DFT results

MgHfZn (P4/nmm) | HSE06 | bulk modulus B: 68 GPa